First-principles data

As measured, HPO3 (amorphous) has a density of 2.176 g/cm³ (195 K, gas volumetry). We ran r2SCAN+rVV10 on HPO$_3$ [P2$_1$/c, #14] and found that its convex hull distance ΔE$_{hull}$ is 71 meV/atom, its E$_{coh}$ is 4.73 eV per atom and its density is 2.42 g/cm^3.
We ran DFT-r2SCAN on Sc$_4$MgRh$_2$ [R$\bar{3}$m, #166] and found that its Sc-3d N(E$_F$) per eV per Sc atom is 0.90 and its Rh-4d N(E$_F$) per eV per Rh atom is 0.16.
When SrAgRhF$_6$ [P312, #149] is calculated with DFT-r2SCAN, the electron effective mass m* is 8.20 m_e.
When LaIrSn$_2$ [Cmcm, #63] is calculated with DFT-r2SCAN, the number of 5s electrons per tin atom in filled states is 1.3, the mean energy of the filled tin 5s states measured from the Fermi level is -7.87 eV, the number of 5p electrons per tin atom in filled states is 2.7 and the mean energy of the filled tin 5p states measured from the Fermi level is -3.06 eV.
We ran r2SCAN+rVV10 on C$_{10}$H$_6$CuN$_4$O$_4$ [P2$_1$/c, #14] and found that its saturation magnetization is 0.048 T.
We ran r2SCAN+U on K2Ni2CoO6 [C2/m] and found that its energy offset ΔE to the next same-spin valence band is 0.30 eV.
When RbLiHgF4 [P21/m] is calculated with DFT-r2SCAN, the calculated electronic band gap is 3.18 eV.
We ran r2SCAN+rVV10 on LaInSnBi [Pmmm, #47] and found that its single-crystal elastic constant C11 is 86.0 GPa, its single-crystal elastic constant C12 is 46.2 GPa, its single-crystal elastic constant C13 is 45.4 GPa, its single-crystal elastic constant C22 is 82.0 GPa, its single-crystal elastic constant C23 is 43.8 GPa and its single-crystal elastic constant C33 is 82.3 GPa.
When La$_3$AgFe$_4$O$_{12}$ [Pm, #6] is calculated with r2SCAN+U, the Ag-4d N(E$_F$) per eV per Ag atom is 0.067, the La-5d N(E$_F$) per eV per La atom is 0.014, the La-4f N(E$_F$) per eV per La atom is 0.010, the Fe-3d N(E$_F$) per eV per Fe atom is 0.49 and the O-2p N(E$_F$) per eV per O atom is 0.39.
When Mn$_2$Ga$_2$Ge [C2/m, #12] is calculated with DFT-r2SCAN, the resistivity × MFP, worst axis is 34.9 ×10⁻¹⁶ Ω m².
When Sr$_2$MnZrO$_6$ [Fm$\bar{3}$m, #225] is calculated with r2SCAN+U, the energy offset ΔE to the next same-spin valence band is 0.00 eV.
When ScRuGa$_2$ [P2$_1$/m, #11] is calculated with DFT-r2SCAN, the atomic volume is 16.4 Å³ per atom.
When AuSn$_4$Te$_2$Se [P2/m, #10] is calculated with r2SCAN+rVV10, the nearest-neighbour bond length d(Au–Sn) is 2.83 Å, the nearest-neighbour bond length d(Sn–Se) is 2.94 Å and the nearest-neighbour bond length d(Sn–Te) is 3.09 Å.
We ran r2SCAN+rVV10 on vanadium(IV) selenide [P6$_3$/mmc, #194] and found that its Drude plasma frequency is 1.24 eV, its rms Fermi velocity ⟨v_F²⟩^(1/2) is 2.33 ×10⁵ m/s, its bulk resistivity × electron mean free path is 107 ×10⁻¹⁶ Ω m², its smallest principal plasma frequency is 0.05 eV, its plasma frequency along the direction where it is highest is 1.52 eV and its product of resistivity and electron mean free path along the most favourable axis is 71.6 ×10⁻¹⁶ Ω m².
We ran DFT-r2SCAN on Ba$_2$Pd$_6$BiAs [R$\bar{3}$m, #166] (remark: metallic, and in good metals electrons carry most of the heat) and found that its Pugh's ductility index (B/G) is 4.04, its v$_l$ is 3.51 km/s, its transverse sound velocity is 1.52 km/s, its mean sound speed is 1.71 km/s, its T$_D$ is 178 K and its lower limit of lattice thermal conductivity is 0.44 W/m·K.
When Sr$_6$Ag$_5$Au [Cmmm, #65] is calculated with DFT-r2SCAN, the CIELAB lightness L* is 71, the CIE a* is -2, the color parameter b* is -11 and the colour coordinate C* (CIELAB) is 11.